Q: What does rSCAN give for antifluorite Rb2S (Fm-3m) (remark: doubtful)?
A: The hole effective mass (harmonic mean over directions) is 2.776 m_e.

Q: What does DFT-r2SCAN give for rock-salt MgSe (Fm-3m)?
A: The mean atomic volume is 20 Å3/atom.